Calculated properties

the gas-phase dissociation Co(CO)4 → Co(CO)3 + CO
functional: r2SCAN-D4//ωB97X-D3(BJ)
remark: not checked against measurements
bond dissociation energy at 0 K: 1.56 eV

the gas-phase dissociation ZnEt(vinyl) → Zn(vinyl) + C2H5
functional: r2SCAN-D4//ωB97X-D3(BJ)
remark: not checked against measurements
bond dissociation energy at 0 K: 2.66 eV